ωB97M-V//ωB97X-D3(BJ) run on gas-phase dissociation SeH(NEt2) → SeH + NEt2 (remark: not checked against measurements) finished: energy required to break the bond at T = 0 K = 1.95 eV
ωB97M-V//ωB97X-D3(BJ) run on the gas-phase dissociation RuH(hfac)(CO)2 → RuH(CO)2 + hfac, hfac: hexafluoroacetylacetonato (remark: not checked against measurements) finished: energy required to break the bond at T = 0 K = 4.68 eV
ωB97M-V//ωB97X-D3(BJ) run on gas-phase dissociation Ru(vtms)(CO)4 → Ru(vtms)(CO)3 + CO, vtms: vinyltrimethylsilane (remark: not checked against measurements) finished: energy required to break the bond at T = 0 K = 1.19 eV
CCSD(T)//ωB97X-D3(BJ) run on the gas-phase dissociation VH(vinyl)3 → VH(vinyl)2 + C2H3 (remark: not checked against measurements; some of this molecule's thresholds have a large triples correction) finished: energy required to break the bond at T = 0 K = 2.38 eV
B2GP-PLYP-D3(BJ)//ωB97X-D3(BJ) run on gas-phase dissociation Ni(allyl)(hfac) → Ni(allyl) + hfac, hfac: hexafluoroacetylacetonato (remark: not checked against measurements) finished: energy required to break the bond at T = 0 K = 5.11 eV
r2SCAN-D4//ωB97X-D3(BJ) run on the gas-phase dissociation Hf(OMe)4(NMe3) → Hf(OMe)4 + NMe3 (remark: not checked against measurements) finished: energy required to break the bond at T = 0 K = 0.75 eV
CCSD(T)//ωB97X-D3(BJ) run on gas-phase dissociation CoCl2(OMe2) → CoCl(OMe2) + Cl (remark: not checked against measurements) finished: energy required to break the bond at T = 0 K = 3.82 eV
B2GP-PLYP-D3(BJ)//ωB97X-D3(BJ) run on gas-phase dissociation Pt(MeCp)Me2(NH2) → Pt(MeCp)Me(NH2) + CH3 (remark: not checked against measurements) finished: energy required to break the bond at T = 0 K = 1.94 eV
r2SCAN-D4//ωB97X-D3(BJ) run on the gas-phase dissociation SbMe2(NHtBu) → SbMe(NHtBu) + CH3 (remark: not checked against measurements) finished: energy required to break the bond at T = 0 K = 2.20 eV
CCSD(T)//ωB97X-D3(BJ) run on gas-phase SiH(NiPr₂) fragmentation yielding SiH and NiPr₂ (remark: not checked against measurements) finished: energy required to break the bond at T = 0 K = 4.06 eV
CCSD(T)//ωB97X-D3(BJ) run on gas-phase dissociation Se(NH2)(NHtBu) → Se(NH2) + NHtBu (remark: not checked against measurements) finished: energy required to break the bond at T = 0 K = 2.24 eV
ωB97M-V//ωB97X-D3(BJ) run on gas-phase dissociation Mo(vtms)(CO)4 → Mo(CO)4 + SiMe3(vinyl), vtms: vinyltrimethylsilane (remark: not checked against measurements; a structure keeps a stray imaginary mode) finished: energy required to break the bond at T = 0 K = 1.56 eV